First-principles data

Crystal	Symmetry	Case	Method	Remark	Quadrupole coupling eQVzz/h of ¹¹⁵In [MHz]	Net spin on the atom (in its Voronoi cell) [electrons]
bixbyite In2O3	Ia-3, cubic	As dopant on an O site, charge +2, spin 1/2, about C1 symmetry, nucleus: In with 4 O at 2.06 to 2.17 Å and 1 As at 2.43 Å, 2.43 Å from the atom with the most spin	r2SCAN on HSE06 geometries	this charge is never the stable one	-175	0.005